ωB97M-V//ωB97X-D3(BJ) predicts that the ligand redistribution RhF6(g) + Al(CH3)2Cl(g) → RhClF5(g) + Al(CH3)2F(g) (remark: not checked against measurements) has an enthalpy of reaction at 298 K of -75.9 kJ/mol, a reaction Gibbs free energy (T = 100 °C, p = 1 bar) of -87.3 kJ/mol, a reaction Gibbs free energy (T = 200 °C, p = 1 bar) of -90.2 kJ/mol, a reaction Gibbs free energy (T = 300 °C, p = 1 bar) of -93.1 kJ/mol and a reaction Gibbs free energy (T = 400 °C, p = 1 bar) of -95.9 kJ/mol.
CCSD(T)//ωB97X-D3(BJ) predicts that the ligand redistribution CuI(g) + AlH3(g) → CuH(g) + AlH2I(g) (remark: not checked against measurements) has an enthalpy of reaction at 298 K of 9.5 kJ/mol.
PBE0-D3(BJ) gives the gas-phase reaction TiCp2(OiPr)2 → TiCp2H(OiPr) + Me2CO (remark: not checked against measurements) a reaction enthalpy at 298 K of 123.1 kJ/mol and a reaction entropy at 298 K and 1 bar of 204 J/(mol K).
ωB97M-V//PBE0-D3(BJ) predicts that the gas-phase reaction Ir(C2H4)2Cp → Ir(C2H4)Cp + C2H4 (remark: not checked against measurements) has a reaction enthalpy at 298 K of 202.1 kJ/mol.